PBEsol run on Zn5Cd2CaO8 in P3m1, no. 156 finished: lattice constant a = 3.359 Å, lattice constant c = 21.95 Å
HSE06@PBE run on 1T-HfSe2 in P-3m1, no. 164, two-dimensional (2D) nanosheet, number of layers: 2 finished: ionization energy = 5.90 eV